Computed values

crystal & symmetry & case & theory & remark & surface energy [J/m2] \\
\hline
NiZrGeAs & P4/nmm & (100) surface, 5.6 Å film & GAM & doubtful: it includes the strain energy of another functional's geometry & 1.45 \\
ZrNb3Al2C2(11-20) slab & P3m1 & 6.3 Å thick & optB88-vdW & doubtful: it includes the strain energy of another functional's geometry & 2.61 \\
Ga6P2As3Sb(010) slab & Cm & 17.9 Å thick & mBEEF & doubtful: it includes the strain energy of another functional's geometry & 0.59 \\
MgAg3Ga3(10-11) slab & R-3m & 12.6 Å thick & HSEsol & doubtful: it includes the strain energy of another functional's geometry & 0.62 \\
VPd(001) slab & P4/nmm & 5.9 Å thick & HISS & doubtful: it includes the strain energy of another functional's geometry & 1.75 \\
NbW & Fd-3m & (111) surface, 7.4 Å film & r2SCAN & - & 3.16 \\
SnGeSeTe(11-20) slab & R3m & 4.2 Å thick & MACE-MPA-0 (machine-learned potential) & - & 0.16 \\
Sc2Au3Ag(110) slab & P4mm & 5.0 Å thick & PBEsol & - & 1.24 \\
NbW3Mo(010) slab & Fmm2 & 4.5 Å thick & r2SCAN & - & 3.09 \\
RuIr8(110) slab & I4/mmm & 11.5 Å thick & PBEsol & - & 3.26 \\
RbAlS2(110) slab & Ama2 & 7.8 Å thick & N12 & doubtful: it includes the strain energy of another functional's geometry & 0.51 \\
ScAuZnAl(110) slab & F-43m & 6.8 Å thick & r²SCAN+D3(BJ)-ATM+SOC & - & 1.34 \\
Hf2Ni2Au(100) slab & P4/mbm & 3.5 Å thick & LDA & doubtful: it includes the strain energy of another functional's geometry & 2.31 \\
PtAg5(10-10) slab & P-62m & 17.0 Å thick & r²SCAN+SOC & doubtful: it includes the strain energy of another functional's geometry & 1.07 \\
BaZnInGa2(010) slab & Imm2 & 11.3 Å thick & PET-OMAD-S (machine-learned potential) & - & 0.67 \\
NbAu4Ag(110) slab & P4/mmm & 4.1 Å thick & r²SCAN+SOC & doubtful: it includes the strain energy of another functional's geometry & 1.33 \\
In3Al2N2P3(010) slab & Imm2 & 7.7 Å thick & PET-OMAD-S (machine-learned potential) & - & 0.93 \\
CaAu2Al(100) slab & Pnma & 11.2 Å thick & HSE06 & doubtful: it includes the strain energy of another functional's geometry & 1.16 \\
Cs2ThCl6(111) slab & Fm-3m & 12.3 Å thick & HSEsol & doubtful: it includes the strain energy of another functional's geometry & 0.04 \\
Ti3Sb & I4/mcm & (101) surface, 11.6 Å film & r2SCAN & - & 1.55 \\
ZrNb2MoN4(11-20) slab & P3m1 & 7.5 Å thick & optPBE-vdW & doubtful: it includes the strain energy of another functional's geometry & 2.20 \\
Co6Ga5Al(010) slab & Cmmm & 18.1 Å thick & HSE06 & doubtful: it includes the strain energy of another functional's geometry & 1.71 \\
half-Heusler ScNiBi(110) slab & - & 4.4 Å thick & LDA & doubtful: it includes the strain energy of another functional's geometry & 1.33 \\
Al2GeS(110) slab & I-42d & 9.9 Å thick & rSCAN & doubtful: it includes the strain energy of another functional's geometry & 0.76 \\